Sr2Cu2CdO2Se2 [I4/mmm] by r²SCAN -> lowest optical phonon frequency at Γ (imaginary shown as negative) -26.56 cm-1
Cd$_5$S$_4$Te [R3m] by rMS-RPBEl (remark: doubtful: it includes the strain energy of another functional's geometry) -> formation enthalpy -0.51 eV atom⁻¹
tantalum mononitride [I4$_1$md], biaxially strained by +2.4% in the (001) plane by r²SCAN -> strain energy E$_s$ 31.76 meV atom⁻¹, average in-plane stress (tensile positive) 18.78 GPa
V$_2$FeNi$_9$ [Immm] by r²SCAN -> formation enthalpy -0.16 eV atom⁻¹
Ag$_4$Cl$_3$Br [I-42m] by GFN1-xTB (tight binding) -> average electron effective mass 0.86 mₑ
Hf$_3$PtS$_7$Te [R3m] by PBEsol -> formation enthalpy -1.13 eV atom⁻¹
Ge$_3$O$_4$ [P2$_1$/c], +1.5% axial strain in the [001] direction by rVV10 -> V/N 13.8 Å3/atom
AuGeAs$_2$ [C2/m] by HSE06 -> lowest optical phonon frequency at Γ (imaginary shown as negative) -38.24 cm-1
SnSi$_5$C$_6$ [Pmm2] by LDA (remark: without LO-TO splitting) -> top zone-centre optical mode 896 cm-1
GaAlO$_3$ [Cm] by PBEsol (remark: doubtful: it relaxed to a cell whose proportions differ from the given one's by over 8%) -> bulk modulus B$_0$ 140 GPa
Ca$_2$AuO$_2$Cl [R-3m] by revTPSS (remark: doubtful: it includes the strain energy of another functional's geometry) -> formation enthalpy -2.12 eV atom⁻¹
Ag$_2$Zr$_2$Zn [I4/mmm] by r2SCAN+rVV10 (remark: doubtful: it includes the strain energy of another functional's geometry) -> formation enthalpy -0.12 eV atom⁻¹
zinc telluride [P6$_4$22], -0.8% axial strain in the [1-100] direction by PBEsol on HSE06 bands with spin–orbit coupling -> direction-averaged μ$_e$ at 300 K 1650 cm2/V·s, μ$_n$ (∥ stress, 300 K) 1479 cm2/V·s, electron mobility μ$_e$ at 300 K averaged over directions normal to the stress axis 1735 cm2/V·s, direction-averaged hole drift mobility at 300 K 152.5 cm2/V·s, longitudinal hole mobility μ$_h$ (along the stress, T = 300 K) 52.16 cm2/V·s, average hole mobility perpendicular to the stress at 300 K 202.7 cm2/V·s [measured: ZnTe (F-43m): hole mobility 0.01 m²/(V s) (300 K, p-type); unstrained ZnTe (zincblende, F-43m): electron mobility 340 cm²/(V s) (300 K, intrinsic)]
tetragonal strontium tin oxide by HSE06 -> computed electronic band gap 3.49 eV [measured: SrSnO3 (Pnma): optical gap 3.88 eV (298 K, direct allowed, undoped sample, UV-visible absorption)]
AuInSn [P4/nmm] by HSE06 -> formation enthalpy -0.07 eV atom⁻¹
Rb$_2$SeCl$_4$IBr [I4mm], biaxially strained by -1.2% in the (110) plane by r²SCAN -> computed E$_g$^dir 2.216 eV